DFT results

gas-phase DEA reaction CH2CN + e⁻ → CH2C⁻ + N, parent molecule: cyanomethyl radical / PBE0-D3(BJ)//ωB97X-D3(BJ) (remark: not checked against measurements) / thermochemical threshold energy at 0 K 6.04 eV
gas-phase dissociative electron attachment e⁻ + ZnMe(NCO) → Zn(NCO)⁻ + CH3 / PBE0-D3(BJ)//ωB97X-D3(BJ) (remark: not checked against measurements) / thermochemical threshold energy at 0 K 1.07 eV
gas-phase dissociative ionization e⁻ + GaH3(OMe2) → GaH2(OMe2)⁺ + H + 2 e⁻ / ωB97M-V//ωB97X-D3(BJ) (remark: not checked against measurements) / thermochemical threshold energy at 0 K 8.95 eV
gas-phase ion-pair formation e⁻ + ZnEt(OSiH3) → ZnEt⁺ + SiH3O⁻ + e⁻ / ωB97M-V//ωB97X-D3(BJ) (remark: not checked against measurements) / thermochemical threshold energy at 0 K 8.41 eV
gas-phase reaction e + GeH2(OH) → GeH(OH) + H⁺ + 2e / PBE0-D3(BJ)//ωB97X-D3(BJ) (remark: not checked against measurements) / thermochemical threshold energy at 0 K 15.45 eV
the gas-phase dissociative electron attachment e⁻ + PF4 → PF3⁻ + F / B2GP-PLYP-D3(BJ)//ωB97X-D3(BJ) (remark: not checked against measurements) / thermochemical threshold energy at 0 K 2.70 eV
dissociative electron attachment to gas-phase SiF3(NiPr2) forming NiPr2⁻ and SiF3 / r2SCAN-D4//ωB97X-D3(BJ) (remark: not checked against measurements) / thermochemical threshold energy at 0 K 3.50 eV
the gas-phase ion-pair formation e⁻ + C2HF5 → C2F5⁺ + H⁻ + e⁻, parent molecule: pentafluoroethane / CCSD(T)//ωB97X-D3(BJ) (remark: not checked against measurements) / thermochemical threshold energy at 0 K 12.95 eV
gas-phase DEA reaction RhCl(PF3) + e⁻ → Rh(PF3) + Cl⁻ / CCSD(T)//ωB97X-D3(BJ) (remark: not checked against measurements; a ground state's spin is unsure) / thermochemical threshold energy at 0 K -0.39 eV
gas-phase dissociative electron attachment e⁻ + ZnMePh → ZnPh + CH3⁻ / PBE0-D3(BJ)//ωB97X-D3(BJ) (remark: not checked against measurements) / thermochemical threshold energy at 0 K 3.12 eV
gas-phase ion-pair formation e⁻ + CuCl(PMe3) → Cu(PMe3)⁺ + Cl⁻ + e⁻ / B2GP-PLYP-D3(BJ)//ωB97X-D3(BJ) (remark: not checked against measurements) / thermochemical threshold energy at 0 K 6.77 eV
the gas-phase dissociative ionization e⁻ + Nb(NtBu)Cl3 → NbCl3 + NtBu⁺ (rearranged) + 2 e⁻ / r2SCAN-D4//ωB97X-D3(BJ) (remark: not checked against measurements; the double hybrid and the other functionals disagree) / thermochemical threshold energy at 0 K 11.47 eV
the gas-phase dissociative electron attachment e⁻ + WO2H → W(O)H⁻ + O / ωB97M-V//ωB97X-D3(BJ) (remark: not checked against measurements) / thermochemical threshold energy at 0 K 5.74 eV
gas-phase dissociative electron attachment e⁻ + SnCl2(py) → SnCl(py)⁻ + Cl, py: pyridine / ωB97M-V//ωB97X-D3(BJ) (remark: not checked against measurements; a ground state's spin is unsure; spin-contaminated) / thermochemical threshold energy at 0 K 3.28 eV
gas-phase dissociative ionization e⁻ + NiCp → Ni + Cp⁺ + 2 e⁻ / CCSD(T)//ωB97X-D3(BJ) (remark: not checked against measurements) / thermochemical threshold energy at 0 K 11.66 eV
gas-phase dissociative ionization e⁻ + Sb(OMe)3 → Sb(OMe)2⁺ + OCH3 + 2 e⁻ / B2GP-PLYP-D3(BJ)//ωB97X-D3(BJ) (remark: not checked against measurements) / thermochemical threshold energy at 0 K 10.15 eV
e + SnBrI2 → I + SnBrI+ + 2e (dissociative ionization, gas phase) / r2SCAN-D4//ωB97X-D3(BJ) (remark: not checked against measurements) / thermochemical threshold energy at 0 K 10.07 eV
gas-phase reaction e + IrH(PF3) → Ir(PF3) + H⁺ + 2e / PBE0-D3(BJ)//ωB97X-D3(BJ) (remark: not checked against measurements; includes a large, rough spin-orbit shift) / thermochemical threshold energy at 0 K 16.33 eV
the gas-phase dissociative electron attachment e⁻ + EtCOMe → CH3CH2CO⁻ + CH3, parent molecule: 2-butanone / PBE0-D3(BJ)//ωB97X-D3(BJ) (remark: not checked against measurements) / thermochemical threshold energy at 0 K 3.27 eV
gas-phase dissociative ionization e⁻ + NtBu → tBu + N⁺ + 2 e⁻, parent molecule: tert-butylnitrene / r2SCAN-D4//ωB97X-D3(BJ) (remark: not checked against measurements) / thermochemical threshold energy at 0 K 17.75 eV
dissociative (e,2e) ionization of gas-phase Ni(CO)2(OH2) to H2O⁺ and neutral Ni(CO)2 / B2GP-PLYP-D3(BJ)//ωB97X-D3(BJ) (remark: not checked against measurements) / thermochemical threshold energy at 0 K 13.27 eV
the gas-phase dissociative electron attachment e⁻ + ZnH(hmds) → Zn(hmds) + H⁻, hmds: bis(trimethylsilyl)amido / B2GP-PLYP-D3(BJ)//ωB97X-D3(BJ) (remark: not checked against measurements) / thermochemical threshold energy at 0 K 2.89 eV
SH⁻ formation from gaseous SeH(SH) by electron-induced ion-pair dissociation, leaving SeH⁺ / B2GP-PLYP-D3(BJ)//ωB97X-D3(BJ) (remark: not checked against measurements) / thermochemical threshold energy at 0 K 9.81 eV
the gas-phase dissociative ionization e⁻ + SiCl3(Me-amd) → SiCl3⁺ + Me-amd + 2 e⁻, Me-amd: N,N'-dimethylacetamidinato / ωB97M-V//ωB97X-D3(BJ) (remark: not checked against measurements) / thermochemical threshold energy at 0 K 12.16 eV
gas-phase dissociative ionization e⁻ + Re(OMe) → Re⁺ + OCH3 + 2 e⁻ / B2GP-PLYP-D3(BJ)//ωB97X-D3(BJ) (remark: not checked against measurements) / thermochemical threshold energy at 0 K 10.72 eV
gas-phase DEA reaction TiFCl3 + e⁻ → TiFCl2⁻ + Cl / ωB97M-V//ωB97X-D3(BJ) (remark: not checked against measurements; unsure, as CCSD(T) disagrees) / thermochemical threshold energy at 0 K 1.83 eV
the gas-phase dissociative ionization e⁻ + Fe(CO)5 → Fe(CO)4 + CO⁺ + 2 e⁻ / PBE0-D3(BJ)//ωB97X-D3(BJ) (remark: the double hybrid and the other functionals disagree; a ground state's spin is unsure) / thermochemical threshold energy at 0 K 15.56 eV
gas-phase dissociative electron attachment e⁻ + Ir(hfac)(C2H4)2 → Ir(C2H4)2 + hfac⁻, hfac: hexafluoroacetylacetonato / B2GP-PLYP-D3(BJ)//ωB97X-D3(BJ) (remark: not checked against measurements) / thermochemical threshold energy at 0 K 0.23 eV
the gas-phase dissociative ionization e⁻ + CH2(SiCl3)2 → SiCl3CHSiCl3 + H⁺ + 2 e⁻, parent molecule: bis(trichlorosilyl)methane / CCSD(T)//ωB97X-D3(BJ) (remark: not checked against measurements) / thermochemical threshold energy at 0 K 17.87 eV
the gas-phase dissociative ionization e⁻ + Si(vinyl)F → Si(vinyl) + F⁺ + 2 e⁻ / PBE0-D3(BJ)//ωB97X-D3(BJ) (remark: not checked against measurements) / thermochemical threshold energy at 0 K 23.48 eV
e + YOBr → O + YBr+ + 2e (dissociative ionization, gas phase) / PBE0-D3(BJ)//ωB97X-D3(BJ) (remark: not checked against measurements) / thermochemical threshold energy at 0 K 13.07 eV
the gas-phase ion-pair formation e⁻ + Ge(OMe)2 → Ge(OMe)⁺ + OCH3⁻ + e⁻ / r2SCAN-D4//ωB97X-D3(BJ) (remark: not checked against measurements) / thermochemical threshold energy at 0 K 8.95 eV